Computed values

Calculations on Li2CN2 (I4/mmm, no. 139) (strained +5.4% in shear between [100] and [001]) with PET-MAD-S 1.6 (machine-learned potential) yield a ΔE vs. the undeformed cell of 0.997 meV atom⁻¹ and a shear stress of 0.487 GPa.

Calculations on ScGaN2 (R-3m, no. 166) ((0001) plane strained biaxially by +2%, remaining dimensions unchanged) with PBEsol yield a ΔE vs. the undeformed cell of 13.59 meV atom⁻¹ and an avg. in-plane stress (+ = tension) of 10.30 GPa.

With GFN1-xTB (tight binding), we obtain for GaP (+1.6% biaxial strain parallel to (001)) a ΔE vs. the undeformed cell of 3.691 meV atom⁻¹ and an avg. in-plane stress (+ = tension) of 1.616 GPa.

Calculations on YGaN2 (P3m1, no. 156) (-2.25% biaxial strain parallel to (11-20)) with LDA yield a ΔE vs. the undeformed cell of 8.374 meV atom⁻¹ and an avg. in-plane stress (+ = tension) of -3.890 GPa.

Calculations on InGaAlN3 (P3m1, no. 156) (-0.8% biaxial strain parallel to (0001)) with PET-MAD-S 1.6+D3(BJ) (machine-learned potential) yield a ΔE vs. the undeformed cell of 1.933 meV atom⁻¹ and an avg. in-plane stress (+ = tension) of -3.194 GPa.

With PET-MAD-S 1.6 (machine-learned potential), we obtain for LiF (+2% biaxial strain parallel to (111)) a ΔE vs. the undeformed cell of 3.281 meV atom⁻¹ and an avg. in-plane stress (+ = tension) of 3.149 GPa.

Calculations on diamond cubic Sn (+2% strain along [111], no Poisson relaxation) with PET-OMat-S (machine-learned potential) yield a ΔE vs. the undeformed cell of 2.757 meV atom⁻¹ and a uniaxial normal stress (compression negative) of 1.211 GPa.

With PBEsol, we obtain for antifluorite Na2Se (Fm-3m) (+1% biaxial strain in the (111) plane) a ΔE vs. the undeformed cell of 0.699 meV atom⁻¹ and an avg. in-plane stress (+ = tension) of 0.491 GPa.

With SevenNet-0 (machine-learned potential), we obtain for LaB6 (Pm-3m, no. 221) (uniaxial strain ε = +2% along [001]) a ΔE vs. the undeformed cell of 3.565 meV atom⁻¹ and a uniaxial normal stress (compression negative) of 5.573 GPa.

Calculations on InP ((001) plane strained biaxially by +1.5%, remaining dimensions unchanged) with Vashishta (force field) yield a ΔE vs. the undeformed cell of 5.406 meV atom⁻¹ and an avg. in-plane stress (+ = tension) of 2.200 GPa.

With rigid-ion Morse (force field), we obtain for MgZnO2 (R-3m, no. 166) (+4.5% biaxial strain parallel to (0001)) a ΔE vs. the undeformed cell of 38.57 meV atom⁻¹ and an avg. in-plane stress (+ = tension) of 13.70 GPa.

Calculations on Al2AsSb (P-4m2) (-0.75% biaxial strain in the (001) plane) with PET-OMat-S (machine-learned potential) yield a ΔE vs. the undeformed cell of 0.847 meV atom⁻¹ and an avg. in-plane stress (+ = tension) of -0.678 GPa.

With WC, we obtain for TiSiC2 (R3m, no. 160) (+2% biaxial strain parallel to (0001)) a ΔE vs. the undeformed cell of 10.95 meV atom⁻¹ and an avg. in-plane stress (+ = tension) of 7.450 GPa.

With r²SCAN+D3(BJ), we obtain for B2NP (Cm, no. 8) (uniaxial strain ε = -1.5% along [010]) a ΔE vs. the undeformed cell of 3.840 meV atom⁻¹ and a uniaxial normal stress (compression negative) of -8.689 GPa.

Calculations on zinc-blende AlP (F-43m) (-4.5% biaxial strain in the (001) plane) with PET-MAD-S 1.6 (machine-learned potential) yield a ΔE vs. the undeformed cell of 36.51 meV atom⁻¹ and an avg. in-plane stress (+ = tension) of -6.763 GPa.

With EAM (force field), we obtain for Au (+3% biaxial strain parallel to (110)) a ΔE vs. the undeformed cell of 16.07 meV atom⁻¹ and an avg. in-plane stress (+ = tension) of 5.032 GPa.

With PBE+D3, we obtain for fluorite-type SrCl2 (Fm-3m, no. 225) (uniaxial strain ε = -1.5% along [111]) a ΔE vs. the undeformed cell of 0.605 meV atom⁻¹ and a uniaxial normal stress (compression negative) of -0.414 GPa.

With PET-MAD-S 1.6 (machine-learned potential), we obtain for layered hexagonal MgMoN2 (+2% biaxial strain parallel to (0001)) a ΔE vs. the undeformed cell of 14.90 meV atom⁻¹ and an avg. in-plane stress (+ = tension) of 12.09 GPa.

With PET-OMAD-S (machine-learned potential), we obtain for BeZnS2 (P3m1, no. 156) (uniaxial strain ε = +1% along [0001]) a ΔE vs. the undeformed cell of 0.915 meV atom⁻¹ and a uniaxial normal stress (compression negative) of 1.716 GPa.

Calculations on rock-salt NaF (Fm-3m) (+1% biaxial strain in the (001) plane) with WC yield a ΔE vs. the undeformed cell of 0.319 meV atom⁻¹ and an avg. in-plane stress (+ = tension) of 1.063 GPa.

With PBE, we obtain for ZnSe (+2% biaxial strain parallel to (001)) a ΔE vs. the undeformed cell of 4.165 meV atom⁻¹ and an avg. in-plane stress (+ = tension) of 1.386 GPa.

With EAM (force field), we obtain for L12 MgAg3 (Pm-3m, no. 221) (-0.8% biaxial strain parallel to (001)) a ΔE vs. the undeformed cell of 0.367 meV atom⁻¹ and an avg. in-plane stress (+ = tension) of -0.426 GPa.

Calculations on B11 TiAg (P4/nmm) (+3% biaxial strain in the (001) plane) with EAM (force field) yield a ΔE vs. the undeformed cell of 5.454 meV atom⁻¹ and an avg. in-plane stress (+ = tension) of 1.444 GPa.

Calculations on InN (+1.2% biaxial strain parallel to (0001)) with PET-OMat-S (machine-learned potential) yield a ΔE vs. the undeformed cell of 3.132 meV atom⁻¹ and an avg. in-plane stress (+ = tension) of 2.614 GPa.